Computed values

Within DFT-r2SCAN, the N_Ge defect in diamond-cubic Ge (Fd-3m, No. 227) (tetrahedral T_d configuration in the 0 charge state, lattice fixed at experimental values) (remark: the cell may be too small; may depend on the cell's size and k-points) is found to have an average distance between the defect N atom and 4 neighboring Ge atoms of 2.139 Å and a net μ_spin of 1 μB.